DFT results

Q: What does BLYP give for Ru3Co [Pmm2]?
A: The magnetization M is 0.2 Bohr magnetons per atom.

Q: What does DFT-PBEsol give for Fe3Pt4Ni5 [#47] (uniaxial strain ∥ [001]: +2.4%, transverse dimensions constant)?
A: The magnetization M is 1.1 Bohr magnetons per atom.